| Crystal | Symmetry | Case | Method | Remark | Highest Γ-point phonon frequency [cm^-1] |
|---|---|---|---|---|---|
| C2H6N4Se2 | P21/c | at 3 GPa | rVV10 | without LO-TO splitting | 3261 |
| Cs2AuAs | Cmcm | - | PET-OMat-S (machine-learned potential) | without LO-TO splitting | 189 |
| CaSiN2 | I-42d | - | PBEsol+D3(BJ) | without LO-TO splitting | 914 |
| IrPdGe2Si2 | R-3m | - | MACE-MPA-0 (machine-learned potential) | without LO-TO splitting | 280 |